Simulation summary

crystal, space group, method, remark, energy relative to the composition-weighted average of InSe and InTe in their Pnnm forms [meV/atom]
In2TeSe, Pmn21, PBEsol+D3(BJ), doubtful: it includes the strain energy of another functional's geometry, 18.41